Computed values

OFR2 run on A15 V3Pt in #223 finished: density ρ = 10.69 g/cm3, D(E_F) = 1.63 per eV per atom
r2SCAN run on Ca2RhZn6 in #166 finished: density ρ = 6.01 g/cm3, formation energy ΔE_cp relative to the most competing phases = 30 meV atom⁻¹, atomisation energy per atom = 2.39 eV/atom, D(E_F) = 0.44 per eV per atom